Calculated properties

[r²SCAN] TiMo2Al2 (P4/mbm, No. 127), (100) slab, 6.7 Å film: surface energy γ = 2.80 J m-2
[r²SCAN] LaAgO (P4/nmm), Pb substituting for Ag, 1 in 8 (remark: doubtful): energy of substitution = -0.43 eV
[TM] BaZnAl2 (R-3m, No. 166): calculated bandgap = 0.00 eV
[r²SCAN] Sr2Ag2PBi (P3m1, No. 156), (11-20) slab, 6.9 Å film: E_vac − E_VBM = 4.08 eV